Calculations on dissociative ionization of gas-phase CH3Cl by electron impact to give CH3⁺ + Cl + 2e⁻ with PBE0-D3(BJ)//ωB97X-D3(BJ) yield a thermochemical threshold at 0 K of 13.53 eV.
Calculations on the electron-induced heterolytic cleavage HNC → NH⁻ + C⁺ in the gas phase (parent molecule: hydrogen isocyanide) with CCSD(T)//ωB97X-D3(BJ) (remark: not checked against measurements) yield a thermochemical threshold at 0 K of 19.87 eV.
With ωB97M-V//ωB97X-D3(BJ), we obtain for the dissociative (e,2e) ionization of gas-phase CH2SiH3 to CH2⁺ and neutral SiH3 (parent molecule: silylmethyl radical) (remark: not checked against measurements) a thermochemical threshold at 0 K of 14.49 eV.
Calculations on the O-loss channel forming TeO2⁻ in DEA to gaseous TeO3 with r2SCAN-D4//ωB97X-D3(BJ) (remark: not checked against measurements) yield a thermochemical threshold at 0 K of -0.26 eV.
With B2GP-PLYP-D3(BJ)//ωB97X-D3(BJ), we obtain for the GeH2⁺ (weakly bound cluster of fragments) + OH + 2e⁻ product channel of electron collisions with GeH2(OH) in the gas phase (remark: not checked against measurements) a thermochemical threshold at 0 K of 11.93 eV.
Calculations on the O-loss channel forming SF3⁻ in DEA to gaseous SOF3 with r2SCAN-D4//ωB97X-D3(BJ) (remark: not checked against measurements) yield a thermochemical threshold at 0 K of 1.53 eV.
Calculations on the gas-phase dissociative electron attachment e⁻ + MoOCl(OiPr) → MoOCl⁻ + OiPr with PBE0-D3(BJ)//ωB97X-D3(BJ) (remark: not checked against measurements; a ground state's spin is unsure) yield a thermochemical threshold at 0 K of 2.80 eV.
With PBE0-D3(BJ)//ωB97X-D3(BJ), we obtain for the gas-phase dissociative ionization e⁻ + HfCl4(NHMe2) → HfCl4⁺ + HNMe2 + 2 e⁻ (remark: not checked against measurements) a thermochemical threshold at 0 K of 12.33 eV.
With B2GP-PLYP-D3(BJ)//ωB97X-D3(BJ), we obtain for the gas-phase dissociative electron attachment e⁻ + CH2=C=O → CHCO⁻ + H (parent molecule: ketene) (remark: not checked against measurements) a thermochemical threshold at 0 K of 2.17 eV.
With B2GP-PLYP-D3(BJ)//ωB97X-D3(BJ), we obtain for the gas-phase ion-pair formation e⁻ + Ir(acac)(C2H4) → Ir(acac)⁻ + C2H4⁺ + e⁻ (acac: acetylacetonato) (remark: not checked against measurements; a ground state's spin is unsure) a thermochemical threshold at 0 K of 12.22 eV.
With B2GP-PLYP-D3(BJ)//ωB97X-D3(BJ), we obtain for the loss of F⁻ from SiHF2I on gas-phase electron attachment to leave neutral SiHFI (remark: not checked against measurements) a thermochemical threshold at 0 K of 3.25 eV.
Calculations on the formation of the CO⁺/Co(NO)(PF3)⁻ ion pair in electron collisions with free Co(CO)(NO)(PF3) molecules with B2GP-PLYP-D3(BJ)//ωB97X-D3(BJ) (remark: not checked against measurements) yield a thermochemical threshold at 0 K of 14.13 eV.
Calculations on the F⁻ + IrCl⁺ ion-pair channel of gas-phase IrFCl under electron impact with PBE0-D3(BJ)//ωB97X-D3(BJ) (remark: not checked against measurements) yield a thermochemical threshold at 0 K of 10.34 eV.
Calculations on the gas-phase dissociative ionization e⁻ + Si(CH2SiMe3)Cl3 → SiCl3 + CH2SiMe3⁺ (rearranged) + 2 e⁻ with r2SCAN-D4//ωB97X-D3(BJ) (remark: not checked against measurements) yield a thermochemical threshold at 0 K of 10.27 eV.
With B2GP-PLYP-D3(BJ)//ωB97X-D3(BJ), we obtain for the gas-phase dissociative ionization e⁻ + SnMe3(OSiH3) → SnMe3 + SiH3O⁺ (rearranged) + 2 e⁻ (remark: not checked against measurements) a thermochemical threshold at 0 K of 10.58 eV.
Calculations on the gas-phase dissociative electron attachment e⁻ + Si(OMe)3(OCH2CF3) → Si(OMe)3 + OCH2CF3⁻ with ωB97M-V//ωB97X-D3(BJ) (remark: not checked against measurements) yield a thermochemical threshold at 0 K of 3.02 eV.
Calculations on the loss of H⁻ from CF3CHO on gas-phase electron attachment to leave neutral CF3CO (parent molecule: trifluoroacetaldehyde) with ωB97M-V//ωB97X-D3(BJ) (remark: not checked against measurements) yield a thermochemical threshold at 0 K of 3.13 eV.
With ωB97M-V//ωB97X-D3(BJ), we obtain for the gas-phase dissociative electron attachment e⁻ + GaH2Me → GaH2 + CH3⁻ (remark: not checked against measurements) a thermochemical threshold at 0 K of 3.17 eV.
With ωB97M-V//ωB97X-D3(BJ), we obtain for the gas-phase dissociative electron attachment e⁻ + SiPhF2 → SiF2⁻ + Ph (remark: not checked against measurements) a thermochemical threshold at 0 K of 1.82 eV.
With PBE0-D3(BJ)//ωB97X-D3(BJ), we obtain for the gas-phase ion-pair formation e⁻ + CH3C≡CH → CH2C≡CH⁺ + H⁻ + e⁻ (parent molecule: propyne) (remark: not checked against measurements) a thermochemical threshold at 0 K of 11.87 eV.
Calculations on the gas-phase dissociative ionization e⁻ + BCl3(OMe2) → BCl2(OMe2)⁺ + Cl + 2 e⁻ with CCSD(T)//ωB97X-D3(BJ) (remark: not checked against measurements) yield a thermochemical threshold at 0 K of 10.14 eV.
Calculations on the gas-phase dissociative electron attachment e⁻ + GeMe3(SMe) → GeMe2(SMe)⁻ + CH3 with PBE0-D3(BJ)//ωB97X-D3(BJ) (remark: not checked against measurements) yield a thermochemical threshold at 0 K of 1.63 eV.
With ωB97M-V//ωB97X-D3(BJ), we obtain for the O⁻ + GeF2⁺ ion-pair channel of gas-phase GeOF2 under electron impact (remark: not checked against measurements; unsure, as CCSD(T) disagrees) a thermochemical threshold at 0 K of 12.80 eV.
Calculations on the gas-phase dissociative ionization e⁻ + SnS → Sn + S⁺ + 2 e⁻ with ωB97M-V//ωB97X-D3(BJ) (remark: not checked against measurements; an atom's spin-orbit lowering may be too small) yield a thermochemical threshold at 0 K of 15.16 eV.